Calculated properties

r2SCANh run on HgGaO2 in C2/m finished: E_f = -1.37 eV per atom
r2SCAN+rVV10 run on W6TeBr3Cl7 in R32 finished: E_f = -0.72 eV per atom
r2SCAN run on K5TeSe2 in I4/m finished: E_f = -1.21 eV per atom
r2SCAN+rVV10 run on scandium monotelluride in P63/mmc finished: E_f = -1.35 eV per atom